According to PBEsol on r2SCAN+rVV10 geometries, an unsupported w-ZnO(10-10) film (P6_3mc, 6 cation layers) (2×1 cell, bare, doped with 1 Be for Zn per 34 Å² cell, dopants in the outermost cation layer) (remark: not checked against measurements) has a solution energy (taking up wurtzite BeO and giving off wurtzite ZnO) of 0.221 eV per Be and a change on doping in the vacuum-level step (face near the dopants minus far face) of -0.10 eV. According to one-shot HSE06 on r2SCAN+rVV10 orbitals and geometries, a freestanding Hf0.5Zr0.5O2 membrane with (100) faces and 6 cation layers, derived from the polar oIII polymorph (Pca2_1) (polar axis c, Hf and Zr in alternate planes, 1×2 cell, bare, doped with 1 Be for Hf and 1 O vacancy per 51 Å² cell, dopants in the middle layers) (remark: not checked against measurements; the doped film is only metastable; includes a rearrangement of a face) has a solution energy (taking up wurtzite BeO and giving off monoclinic HfO2) of 3.119 eV per Be.